{"compound": "bare Ru(0001)", "system": "C atom (bonded to 3 H and Al, and to Ru of the surface; one of 2 alike) of intact adsorbed AlMe2(OiPr), coverage 0.99 per nm²", "method": "r2SCAN ΔSCF on r2SCAN+rVV10 geometries", "remark": "not checked against measurements; at best metastable, as a reacted form is lower", "C 1s XPS chemical shift from C bound to 3 H and one Al in gas-phase (CH3)2AlOCH(CH3)2, with the work function of the surface before adsorption added [eV]": -1.03, "initial-state part of the C 1s shift (relative to C bonded to 3 H and Al in gaseous AlMe2(OiPr), after adding the adsorbate-free surface's work function) [eV]": 1.85, "final-state (screening) part of the C 1s shift (relative to C bonded to 3 H and Al in gaseous AlMe2(OiPr), after adding the adsorbate-free surface's work function) [eV]": -2.88}
{"compound": "gas-phase reaction InH2Et → InH3 + C2H4", "method": "CCSD(T)//PBE0-D3(BJ)", "remark": "not checked against measurements", "ΔH‡_298K for a single step [kJ/mol]": 145.8}
{"compound": "CH3O adsorbed on the NiSi (010) facet terminated by nickel and silicon (b axis shortest, c axis longest)", "method": "rev-vdW-DF2", "smallest bond length between O of the adsorbate and Si of the surface [angstrom]": 1.67, "C–H bond distance in the adsorbate [angstrom]": 1.10, "C–O bond distance in the adsorbate [angstrom]": 1.44}
{"compound": "BN", "space_group": "F-43m", "system": "Se on N's site at the coherent twin boundary on (111), a rotation twin, charge +1", "method": "HSE06 on r2SCAN geometries", "remark": "not checked against measurements", "dopant segregation energy at the site closest to the fault plane, taken from the side of the polar fault with the lower dopant energy, negative values meaning segregation is favored [eV]": -0.158}
{"compound": "amorphous InGaZnO4 cooled from the melt at 270 K/ps", "system": "O atom (bonded to 3 Ga and 1 Zn; to 3 Ga without the defect; 3.79 Å from the defect) at an O vacancy (charge 0; the missing O was bonded to 1 In, 2 Ga and 1 Zn; nearest metals In at 1.2 Å, Ga at 1.7 Å, Ga at 2.3 Å, Zn at 2.6 Å and In at 3.6 Å)", "method": "r²SCAN", "remark": "such values missed their lab check; a learned potential made the glass", "electric quadrupole coupling constant C_Q of the O-17 nucleus [MHz]": -4.14, "η (EFG)": 0.77}
{"compound": "Ir", "space_group": "Fm-3m", "system": "interstitial Ir at the 1/2⟨110⟩ edge dislocation, Burgers vector 1/2⟨110⟩, line along ⟨112⟩, glide plane (111), one defect per 9.4 Å of line", "method": "GGA-PBEsol", "lowest-energy site to core center distance [angstrom]": 1.7, "excess Voronoi volume of the lowest-energy site, evaluated in the undecorated dislocation core [%]": 5.1}
{"compound": "initially bare TiN(100), then modified (N replaced by 2 O: 8.4 per nm²)", "system": "recoil ejection of O from the surface, momentum imparted along the outward normal to the topmost atom, O, held to the surface by 2 O-Ti bonds, 0.71 nm² surface cell at 0 K", "method": "r²SCAN", "remark": "not checked against measurements", "energy to remove a neutral O atom to infinity without relaxation [eV]": 9.27}
{"compound": "reaction Si(CH3)3(N(C(CH3)(NCH3))(CH3))* → Me-amd* + Si(CH3)3* on Cu(111)", "system": "Me-amd: N,N'-dimethylacetamidinate", "method": "RPBE//rev-vdW-DF2", "remark": "the reactant is unbound in this method, so this means little", "activation energy from the adsorbed reactant [eV]": 1.89}
{"compound": "bare m-HfO2(-111) surface", "system": "O atom (bonded to H and C, and to Hf of the surface; donating an H bond to O) of intact adsorbed MeOH, at a coverage of 0.76/nm²", "method": "PBEsol ΔSCF on r2SCAN+rVV10 geometries", "remark": "its lab check passed, but had no case like this", "O 1s core ionization energy (relative to the vacuum level of the surface with no adsorbate, calibrated using one experimental peak) [eV]": 537.94, "XPS chemical shift of O 1s from the substrate component [eV]": 2.29}
{"compound": "gas-phase dissociative ionization e⁻ + BMe(NH3) → B(NH3)⁺ + CH3 + 2 e⁻", "method": "ωB97M-V//ωB97X-D3(BJ)", "remark": "not checked against measurements", "thermochemical threshold Eth(0 K) [eV]": 9.59}
{"compound": "first intermediate in the aqueous cleavage of the Si-F bond of Si(OH)3-F by water (helped by H3PO4)", "system": "3 further explicit waters, etchant at 1 mol/L, associative path; at this point: adduct", "method": "B3LYP-D4/C-PCM", "Si(central)–F(leaving) bond length [angstrom]": 1.687}
{"compound": "gas-phase dissociative ionization e⁻ + HfCl3(OPh) → HfCl3 + OPh⁺ + 2 e⁻", "method": "B2GP-PLYP-D3(BJ)//ωB97X-D3(BJ)", "remark": "not checked against measurements", "thermochemical threshold Eth(0 K) [eV]": 13.28}
{"compound": "surface step SiH4* + Cl* → SiH3* + HCl* on an Rh(111) slab carrying 6.0 preadsorbed Cl atoms per nm²", "system": "supercell area of 1.01 nm²", "method": "rev-vdW-DF2", "remark": "this method missed its lab check on clean surfaces' barriers; a bond is so stretched that an adsorbate may be little more than its pieces; an adsorbed state may be short-lived", "reverse activation barrier from the separately adsorbed products [eV]": 0.73}
{"compound": "gaseous SeI2", "system": "name: selenium diiodide", "method": "binary-encounter-Bethe (BEB) theory on Hartree-Fock orbitals with an ωB97M-V threshold", "remark": "not checked against measurements", "total electron ionization cross section at 70 eV [Å²]": 14.2, "total electron ionization cross section at 100 eV [Å²]": 12.9, "total electron ionization cross section at 200 eV [Å²]": 9.33, "total electron ionization cross section at 500 eV [Å²]": 5.09, "total electron ionization cross section at 1000 eV [Å²]": 2.99}
{"compound": "tetragonal rutile SnO2", "system": "spherical average", "method": "HSE06 (partly with r2SCAN force constants) + Boltzmann transport (3- and 4-phonon and isotope scattering)", "remark": "not checked against measurements", "200 K lattice thermal conductivity [W/mK]": 81.6, "300 K lattice thermal conductivity [W/mK]": 47.7, "400 K lattice thermal conductivity [W/mK]": 33.5, "600 K lattice thermal conductivity [W/mK]": 21.0, "measured": "thermal conductivity = 30.3 W/(m K) (ceramic, 311 K, 98% SnO2, bulk density 6.62 g/cm3)"}
{"compound": "amorphous Y2Si2O7", "system": "reaction Y-O + H2O → Y-OH + H-O of one molecule with one Y-O bond, at one 2.37 Å bond picked as typical, with the attacked Y bonded to 7 O, and the leaving O to 1 Si and 2 Y at angles of 87° and 129° to the bond", "method": "PBE0-D3(BJ) on r2SCAN+rVV10 geometries", "remark": "barely checked against measurements; a learned potential made the glass; other bonds change too; probably about 0.2 eV too low, to judge by coupled cluster on molecules; the search is unsure in glasses with a metal; next to no barrier is left with zero-point energy; the attacked bond doesn't fully break", "Ea (from the molecule's lowest state next to the bond) [eV]": 0.07}